Si2CGe [I-42d] by GGA-PBEsol -> enthalpy of formation 0.12 eV per atom
ordered Hf0.5Zr0.5Se2 [C2/m], free-standing 2D crystal, 1L nanosheet by PET-MAD-S 1.6+D3(BJ) (machine-learned potential) -> enthalpy of formation -1.48 eV per atom